Computed values

* InAs/InAs1−xPx (x = 0.375) heterojunction, coherently strained to (001)-oriented InP: HSE06+SOC ΔEc (InAs0.625P0.375 relative to InAs) 0.181 eV, ΔEv (InAs relative to InAs0.625P0.375) 0.197 eV, calculated Eg(InAs) 0.319 eV, calculated Eg(InAs0.625P0.375) 0.697 eV
* CdSe0.125Te0.875/Zn0.625Cd0.375Te on Zn0.625Cd0.375Te(110): HSE06+SOC ΔEc (Zn0.625Cd0.375Te relative to CdSe0.125Te0.875) 0.406 eV, ΔEv (CdSe0.125Te0.875 relative to Zn0.625Cd0.375Te) 0.102 eV, calculated Eg(CdSe0.125Te0.875) 1.11 eV, calculated Eg(Zn0.625Cd0.375Te) 1.62 eV